{"compound": "OH-covered SiO2 (101) surface (α-cristobalite model) with 4.9 (Si-O)3Si-OH groups per nm²", "system": "etch step (*NH)(*O)2SiF + HF(g) → (*O)2SiF2···*NH2 (HF adding across the Si-N back bond; NH in place of one of the site's O neighbours), in-plane supercell area: 1.63 nm2", "method": "r2SCAN+rVV10", "net Bader charge on the reacting Si atom at the saddle point [e]": 3.34, "net Bader charge on the reacting N atom at the saddle point [e]": -1.87, "net Bader charge on the reacting F atom at the saddle point [e]": -0.79, "net Bader charge on the reacting H atom at the saddle point [e]": 0.60}